Crystal & Space group & System & Functional & Result \\
\hline
monoclinic TaWSi4 & C2/m, no. 12 & +1.5% uniaxial deformation along [100] & DFT (PBE) & longest center-to-vertex distance in the Si coordination polyhedron 2.712 angstrom; average lateral strain -0.275 % \\
monoclinic Y2GeSiO7 & Cm, no. 8 & -0.75% uniaxial deformation along [001] & DFT (PBE) & longest center-to-vertex distance in the Si coordination polyhedron 1.656 angstrom; average lateral strain 0.255 % \\
SnSi2O6 & C2 & -1% uniaxial strain along [001] & DFT (PBEsol) & longest center-to-vertex distance in the Si coordination polyhedron 1.639 angstrom; average lateral strain 0.262 % \\
orthorhombic TiNbSi4 & F222, no. 22 & - & DFT (PBE) & longest center-to-vertex distance in the Si coordination polyhedron 3.266 angstrom \\
monoclinic Ti3NiSi4 & Pm, no. 6 & under an applied pressure of 5 GPa & DFT (PBEsol) & longest center-to-vertex distance in the Si coordination polyhedron 2.897 angstrom; volume change -3.427 % \\
VPt2Si3 & Pmc21 & +1.2% biaxial strain in the (001) plane & DFT (r2SCAN) & longest center-to-vertex distance in the Si coordination polyhedron 3.003 angstrom; (001) out-of-plane strain -0.718 % \\
IrCoNi2Si4 & Pm & +1.2% biaxial strain in the (001) plane & DFT (PBEsol) & longest center-to-vertex distance in the Si coordination polyhedron 2.738 angstrom; (001) out-of-plane strain -1.185 % \\
orthorhombic MgZnSiO4 & I212121, no. 24 & +0.5% uniaxial deformation along [010] & DFT (PBEsol) & longest center-to-vertex distance in the Si coordination polyhedron 1.651 angstrom; average lateral strain -0.169 % \\
orthorhombic ZrTaTi2Si4 & Pmmm, no. 47 & under an applied pressure of 6 GPa & DFT (PBEsol) & longest center-to-vertex distance in the Si coordination polyhedron 2.907 angstrom; volume change -3.847 % \\
orthorhombic LaYRu6Si4 & Pmmm, no. 47 & (010) biaxial strain, ε = -3% & DFT (PBEsol) & longest center-to-vertex distance in the Si coordination polyhedron 2.397 angstrom; (010) out-of-plane strain 2.834 % \\
monoclinic Cd2Si2P3I3 & Cm, no. 8 & under an applied pressure of 1 GPa & rev-vdW-DF2 & longest center-to-vertex distance in the Si coordination polyhedron 2.642 angstrom; volume change -3.621 % \\
WMoGe2Si2 & Cm & -1.2% biaxial strain in the (010) plane & DFT (r2SCAN) & longest center-to-vertex distance in the Si coordination polyhedron 2.695 angstrom; (010) out-of-plane strain 0.625 % \\
monoclinic Sn2GeSiO8 & P2/m, no. 10 & (001) biaxial strain, ε = +1.5% & DFT (PBE) & longest center-to-vertex distance in the Si coordination polyhedron 1.922 angstrom; (001) out-of-plane strain -1.649 % \\
monoclinic WMoSi4 & P2, no. 3 & (001) biaxial strain, ε = -3% & DFT (PBEsol) & longest center-to-vertex distance in the Si coordination polyhedron 2.594 angstrom; (001) out-of-plane strain 2.003 % \\
orthorhombic GeSi2O6 & C222, no. 21 & - & DFT (PBE) & longest center-to-vertex distance in the Si coordination polyhedron 1.637 angstrom \\
In2Si2O7 & C2/m & +1% biaxial strain in the (001) plane & DFT (PBEsol) & longest center-to-vertex distance in the Si coordination polyhedron 1.647 angstrom; (001) out-of-plane strain -1.102 % \\